First-principles data

With r2SCAN+rVV10, we obtain for Ti(OiPr)4 adsorbed on fluorinated bixbyite Y2O3(111), with 3.1 bridging F per nm² (undissociated, 0.52 molecules/nm²) a shortest bond from adsorbate O to surface Y of 2.39 Å, a shortest bond from adsorbate Ti to surface O of 1.95 Å, a largest change in Ti-O bond length on adsorption of 0.134 Å and a largest change in C-O bond length on adsorption of 0.016 Å.